DFT results

barium vanadium oxide (BaV₃O₈) (P2₁/m, monoclinic)
functional: HSE06
calculated ε(lowest unoccupied) − ε(highest occupied): 2.801 eV
highest spin magnetic moment among all atomic sites: 0.763 Bohr magnetons

Ga4AsSb3 (P-4m2)
functional: N12
calculated ε(lowest unoccupied) − ε(highest occupied): 0.000 eV

Ge₅Si (P2₁, monoclinic), P atom occupying a Si lattice site, 1/4 substitution
functional: rev-vdW-DF2
calculated ε(lowest unoccupied) − ε(highest occupied): 0.000 eV

In₄N₃As (P3m1, trigonal)
functional: GGA-PBEsol
calculated ε(lowest unoccupied) − ε(highest occupied): 0.000 eV

ordered HfS₀.₅Se₁.₂₅Te₀.₂₅ (Pm, monoclinic), Bi atom occupying a Se lattice site (site 4 of 5), 1/20 substitution
functional: rev-vdW-DF2
calculated ε(lowest unoccupied) − ε(highest occupied): 0.000 eV

Ni₅AsTe₂, sheet
functional: HSE06
calculated ε(lowest unoccupied) − ε(highest occupied): 0.000 eV

Pb₃SeTe₂ (P1̄, triclinic), neutral Te vacancy defect (site 2 of 3), calculated in a cell of 24 atoms
functional: r²SCAN
calculated ε(lowest unoccupied) − ε(highest occupied): 0.165 eV

cesium chromium sulfide (CsCr₅S₈) (C2/m, monoclinic), neutral He at an interstitial site, calculated in a cell of 28 atoms
functional: GGA-PBEsol
remark: not the ground state
calculated ε(lowest unoccupied) − ε(highest occupied): 0.069 eV

PtSi₄P₄ (P1, triclinic), As atom occupying a P lattice site (site 3 of 4), dopant: As, 25%
functional: LDA
calculated ε(lowest unoccupied) − ε(highest occupied): 0.000 eV

K6MnTe4 (P63mc), neutral Te vacancy (7-fold site), 44-atom cell
functional: SCAN0
calculated ε(lowest unoccupied) − ε(highest occupied): 1.546 eV
net magnetic moment of the simulation cell (spin only): 20 Bohr magnetons
highest spin magnetic moment among all atomic sites: 4.662 Bohr magnetons

sodium neptunium oxide (Na₄NpO₅) (I4/m, tetragonal), neutral O vacancy defect (5-fold site), calculated in a cell of 30 atoms
functional: LDA+U
calculated ε(lowest unoccupied) − ε(highest occupied): 0.141 eV

titanium tin telluride (Ti₄SnTe₈) (R3̄m, rhombohedral), neutral C at an interstitial site, calculated in a cell of 26 atoms
functional: HSE06
calculated ε(lowest unoccupied) − ε(highest occupied): 0.000 eV

ordered CdS₀.₁Se₀.₅Te₀.₄ (P1, triclinic), As atom occupying a Te lattice site (site 1 of 4), 1/8 substitution
functional: r²SCAN0
calculated ε(lowest unoccupied) − ε(highest occupied): 0.000 eV

barium copper bismuth oxide (Ba₂CuBiO₆) (I4/mmm, tetragonal), neutral O vacancy defect (site 1 of 2), calculated in a cell of 40 atoms
functional: HSE12s
remark: doubtful: the moment doesn't fit the electron count, so bands are partly filled on this k-mesh
calculated ε(lowest unoccupied) − ε(highest occupied): 0.000 eV
net magnetic moment of the simulation cell (spin only): 1.75 Bohr magnetons
highest spin magnetic moment among all atomic sites: 0.723 Bohr magnetons

double perovskite La₂NiRuO₆
functional: PBE0
calculated ε(lowest unoccupied) − ε(highest occupied): 2.558 eV
highest spin magnetic moment among all atomic sites: 1.737 Bohr magnetons

tin silicide (SnSi₆) (C2/m, monoclinic), neutral Sn vacancy defect, calculated in a cell of 42 atoms
functional: r²SCAN
calculated ε(lowest unoccupied) − ε(highest occupied): 0.053 eV

In₄N₂PAs (Pmm2, orthorhombic), S atom occupying a P lattice site, 1/4 substitution
functional: r²SCAN
calculated ε(lowest unoccupied) − ε(highest occupied): 0.000 eV

Al₅NAs₃Sb (Cm, monoclinic)
functional: r²SCAN+D3(BJ)-ATM
calculated ε(lowest unoccupied) − ε(highest occupied): 0.000 eV

indium aluminum antimonide (In₄Al₃Sb₇) (Cm, monoclinic), neutral O at an interstitial site, calculated in a cell of 42 atoms
functional: BLYP
calculated ε(lowest unoccupied) − ε(highest occupied): 0.086 eV

ordered HfSe₁.₂Te₀.₈, Sb atom occupying a Te lattice site (site 3 of 4) in a sheet, 1/8 substitution
functional: HSE06
calculated ε(lowest unoccupied) − ε(highest occupied): 0.000 eV

strontium thioaluminate (SrAl₂S₄) (Cccm, orthorhombic), Ge atom occupying an Al lattice site, 1/12 substitution
functional: CAM-B3LYP
calculated ε(lowest unoccupied) − ε(highest occupied): 3.599 eV
net magnetic moment of the simulation cell (spin only): 1 Bohr magnetons
highest spin magnetic moment among all atomic sites: 0.197 Bohr magnetons

potassium chromium selenide (KCr₅Se₈) (C2/m, monoclinic), neutral Cr vacancy defect (site 2 of 3), calculated in a cell of 28 atoms
functional: M06-SX
remark: doubtful
calculated ε(lowest unoccupied) − ε(highest occupied): 0.000 eV
net magnetic moment of the simulation cell (spin only): 24 Bohr magnetons

magnesium copper tin selenide (MgCu₂SnSe₄) (I4̄2m, tetragonal), Sb atom occupying a Sn lattice site, 1/4 substitution
functional: HSE06
calculated ε(lowest unoccupied) − ε(highest occupied): 0.000 eV

Pb₇SnS₆Se₂ (P1̄, triclinic), Bi atom occupying a Pb lattice site (next to 5 S and 1 Se), 1/14 substitution
functional: LDA
calculated ε(lowest unoccupied) − ε(highest occupied): 0.000 eV